First-principles data

formula	symmetry	case	functional	distance between argon and its closest atom in the bulk, charge 0 [Å]	Löwdin atomic charge on Ar in the bulk (q = 0) [e]	relaxation volume in the bulk, charge state 0 [Å^3]
Si	Fd-3m	interstitial Ar at the perfect screw dislocation, Burgers vector 1/2⟨110⟩, line along ⟨110⟩, core structure: glide set, reconstructed with a double period, one defect per 15.4 Å of line	r²SCAN	2.55	0.30	25.0